At the rev-vdW-DF2 level, the reaction Hf(NH3)I* → HfI* + NH3* on Hf/N-terminated HfN(100) (remark: this method puts whole depositions too far uphill) shows a reaction energy (each species adsorbed separately) of 0.09 eV.
At the r2SCAN level, an O atom (bonded to 1 In and 2 Ga; 2.90 Å from the defect) at an O vacancy holding two H (charge +2; as one H on metal and a hydroxyl; the missing O was bonded to 1 In and 2 Ga; nearest metals Ga at 1.8 Å, Ga at 1.9 Å, In at 2.5 Å, Ga at 3.2 Å and Ga at 3.6 Å) in amorphous In-Ga oxide (In:Ga = 1:5) (remark: not checked against measurements; a learned potential made the glass; without the cell's charged background, about 0.2 eV higher per unit of positive charge; with the core hole its sign may differ) shows an initial-state O 1s binding-energy shift (relative to its element's mean in the defect-free film) of -0.05 eV and an initial-state O 1s binding-energy shift (relative to the same atom without the defect) of 0.28 eV.
At the rev-vdW-DF2 level, the band of the C-O stretch of O bonded to C and two Mo (the lower in wavenumber of 2 such; one mode per cell) at the reacting site after the step W(CO)6 → W(CO)5* + CO* on clean Mo(110) surface (1.1 nm² cell) (remark: such values missed their lab check in r2SCAN+rVV10; the product may have lower forms) shows a harmonic wavenumber of 1052 cm-1.
At the DD-PBE0 on HSE06 geometries level, the Al-N pair (Al_La–N_O) in A-lanthanum(III) oxide (charge +2, spin 1/2, on the O site with 4 La at a mean 2.39 Å, about C1 symmetry, nucleus: La with 7 O at 2.32 to 2.78 Å, 3.54 Å from the atom with the most spin) shows a net spin on the atom (in its Voronoi cell) of 0.004 electrons.
At the r2SCAN level, a C interstitial in NbN (niobium mononitride) (P-6m2) (most stable site, C takes a site of N and pushes that atom out, C next to 1 N, host N displaced off the lattice sites) (remark: rough, from a coarse k-mesh) shows a relaxation volume of 10.0 Å³.
According to rev-vdW-DF2, SiMe3Cl adsorbed on Pt(111), with a quarter layer of O in fcc hollows (2×2) (coverage 0.94 per nm², intact) (remark: at best metastable, as a reacted form is lower in r2SCAN+rVV10) has a shortest bond from adsorbate Cl to surface Pt of 2.67 Å.
According to RPBE on rescaled rev-vdW-DF2 geometries, a single scandium atom substituted into the copper lattice 2.1 Å beneath the (111) face (remark: the same calculation in rev-vdW-DF2 missed its lab check on pure metals) has a substitution energy (Sc taken from solid Sc, Cu returned to solid Cu) of -0.27 eV and a segregation energy (from the like site 4.1 Å deep, negative if this site is favored) of -0.10 eV.
According to r²SCAN+rVV10, the band of the Si-O stretch of OH bonded to Si (mixed with the motion of the slab's own bonds; 5 modes per cell) at the reacting site after the step O-SiMe3* + Si2Cl6 → O-Si(SiCl3)Cl2* + SiMe3Cl (earlier: SiMe3(NMe2) binds at O-H and loses NMe2 as HNMe2; SiCl3 = trichlorosilyl) on α-cristobalite SiO2(101) slab bearing 4.9 single silanols (≡Si-OH) per square nanometer of surface (1.6 nm² cell) (remark: such values missed their lab check in r2SCAN+rVV10; the product may have lower forms) has a harmonic wavenumber (intensity-weighted mean) of 963 cm-1 and a harmonic wavenumber with D in place of H of 937 cm-1.
At the BEEF-vdW on rev-vdW-DF2 geometries level, an ordered monolayer of the phosphonic acid C11H26NO3P (R-PO(OH)2 → RPO3H* + ½ H2, R = 11-aminoundecyl) on clean (100) facet of TiN (4.48 molecules per nm², 2 per cell) (remark: not checked against measurements) shows a reaction energy per molecule (from the uncoated surface and the gas, negative if favourable) of -3.40 eV and a work function of the uncoated surface of 3.14 eV.
According to HISS, P on Ge's site next to a vacancy of Ge in diamond-cubic Ge (Fd-3m) (net spin 0 μB at charge -1 and 1 μB at charge -2) (remark: the spin is unsure; such values missed their lab check) has a relaxation energy (charge -1, from the geometry of charge -2) of 0.10 eV, a Huang Rhys factor (charge -1, from the geometry of charge -2) of 9.5, an effective phonon energy (charge -1, along the -1/-2 configuration coordinate) of 10 meV, a relaxation energy (charge -2, from the geometry of charge -1) of 0.12 eV, a Huang Rhys factor (charge -2, from the geometry of charge -1) of 12 and an effective phonon energy (charge -2, along the -1/-2 configuration coordinate) of 11 meV.
At the r²SCAN+rVV10 level, GaN(10-10) with 4.1 × 10¹⁴ HF cm⁻² adsorbed, terminated by one F on each top Ga and one H on each top N (0.99 nm² cell) (remark: a rebuilt layer, which a real surface needn't reach) shows a mean Bader charge before the modification (lifted surface Ga bonded to 3 F of the added atoms) of 1.80 e, a mean Bader charge after the modification (lifted surface Ga bonded to 3 F of the added atoms) of 2.09 e, a mean length of the intact back bonds to N before the modification (lifted surface Ga bonded to 3 F of the added atoms) of 1.939 Å and a mean length of the intact back bonds to N after the modification (lifted surface Ga bonded to 3 F of the added atoms) of 1.848 Å.
At the RPBE on rescaled r²SCAN geometries level, an isolated 1.74 nm thick (110) slab of TaC (tantalum monocarbide) (Fm-3m) (11 atomic layers, 300 K, current along [001]) (remark: not checked against measurements) shows a ballistic conductance per width of 17.6 G₀/nm, a ballistic conductance per cross-sectional area of 0.778 ×10¹⁵ S/m², a ratio to the bulk's ballistic conductance per area of 0.838 and a ratio to the bulk's conductivity (at the same constant relaxation time) of 0.638.